With one-shot HSE06 on r²SCAN+rVV10 orbitals and geometries, we obtain for a t-Hf₀.₅Zr₀.₅O₂ (101) slab in vacuum (P42/nmc, 5 cation layers) (indexed on a 3.6 × 3.6 × 5.2 Å cell, Hf and Zr in alternate planes, with 1 HCl taken up on each face per 45 Å² cell) (remark: not checked against measurements; sensitive to the arrangement of H; the k-mesh can miss a band edge) a depth of the bulk conduction band minimum below the mean vacuum level of the two faces of 2.81 eV. With one-shot HSE06 on r²SCAN+rVV10 orbitals and geometries, we obtain for an unsupported 8-cation-layer (110) slab cleaved from ferroelectric o-HfO₂ (Pca21) (polar axis c, with 1 × (3 O replaced by 2 N) on each face per 36 Å² cell) (remark: not checked against measurements; the k-mesh can miss a band edge) a depth of the bulk conduction band minimum below the mean vacuum level of the two faces of 0.60 eV. With r²SCAN+rVV10, we obtain for an unsupported 3-cation-layer (111) slab cleaved from ferroelectric o-ZrO₂ (Pca21) (polar axis c, with 4 × (O replaced by 2 F) on each face per 46 Å² cell) (remark: not checked against measurements; it may have no barrier to the lower form; only metastable; the k-mesh can miss a band edge) an electron affinity (EA) based on the bulk conduction band edge, on the face with positive polarisation charge of 4.89 eV and an E_vac − E_CBM(bulk) at the negative polar face of 5.40 eV.